single gas-phase pair of neutral Sc and Sn atoms, lowest state found, referenced to the free atoms / scalar-relativistic ωB97M-V (remark: not checked against measurements) / pair potential V(r) at r = 0.6 Å: 1029.2 eV / pair potential V(r) at r = 0.7 Å: 597.4 eV / pair potential V(r) at r = 0.8 Å: 368.1 eV / pair potential V(r) at r = 0.9 Å: 238.6 eV / pair potential V(r) at r = 1 Å: 160.2 eV / pair potential V(r) at r = 1.1 Å: 109.2 eV
gaseous W(CO)4(PH3), name: tetracarbonyl(phosphine)tungsten / binary-encounter-Bethe (BEB) theory on Hartree-Fock orbitals with an ωB97M-V threshold (remark: not checked against measurements; Hartree-Fock's electronic state may differ from DFT's) / maximum total ionisation cross section by electron impact: 20.8 Å² / electron kinetic energy at the ionisation cross-section peak (E_peak): 80 eV
a shorted capacitor of tetragonal (P4mm) BaTiO3 (001) between RuO2-ended SrRuO3(001) electrodes, 21 cation planes thick, ending in BaO, cubic perovskite SrRuO3 strained to fit the film, abrupt single-domain model, at the interface that the polarization points toward / r²SCAN+rVV10 (remark: not checked against measurements) / area-normalised count of contacts from film oxygen to electrode ruthenium: 6.4 per nm² / smallest interatomic separation between film-side O and electrode-side Ru: 2.06 angstrom / avg. contact length, film O to electrode Ru: 2.06 angstrom / area-normalised count of contacts from film barium to electrode oxygen: 25.4 per nm² / smallest interatomic separation between film-side Ba and electrode-side O: 2.80 angstrom / avg. contact length, film Ba to electrode O: 2.80 angstrom
gas-phase reaction TeMe(NEt2) → TeMe + NEt2 / ωB97M-V//PBE0-D3(BJ) (remark: not checked against measurements; spin-orbit coupling is treated only roughly) / BDE at 298 K: 159.6 kJ mol⁻¹ / reaction free energy at 298 K and 1 bar: 108 kJ mol⁻¹ / reaction free energy at 500 K and 1 bar: 72 kJ mol⁻¹ / reaction free energy at 700 K and 1 bar: 36 kJ mol⁻¹
unsupported 6-cation-layer Hf0.5Zr0.5O2 (-111) slab cleaved from the monoclinic P21/c phase, Hf and Zr in alternate planes, bare, doped with 2 Gd for Hf and 1 O vacancy per 44 Å² cell, dopants in the outermost cation layer / PBEsol on r²SCAN+rVV10 geometries (remark: the same calculation in r2SCAN+rVV10 missed its lab check) / ΔE_seg with respect to the film centre (negative favours segregation): -1.078 eV per Gd
fluorinated α-Al2O3(0001), with 15.3 F per nm², ligand transfer F* + SiCl4 → Cl* + SiFCl3, which hands Cl to a top Al atom (originally bonded to 3 O and 3 F), 1.37 nm² cell / r²SCAN+rVV10 (remark: a surface atom is also pulled from its site; the product has a lower form) / length of the newly formed Cl-Al bond in the product: 2.05 angstrom
RhCl(PF3)* fragmentation step giving RhCl* + PF3* on an Rh(111) slab / rev-vdW-DF2 (remark: this method puts whole depositions too far uphill) / ΔEr (each adsorbed species calculated separately): 0.23 eV
a-InGaZnO4 at a low density of 5.53 g/cm³, In atom (bonded to 5 O; 3.25 Å from the defect) at an O vacancy (charge 0; the missing O was bonded to 2 In and 1 Ga; nearest metals In at 1.5 Å, In at 2.0 Å, Ga at 2.9 Å, Ga at 3.2 Å and In at 3.2 Å) / r²SCAN (remark: such values missed their lab check, which had only other elements; a learned potential made the glass) / ¹¹⁵In C_Q: -50 MHz / quadrupole asymmetry parameter η: 0.24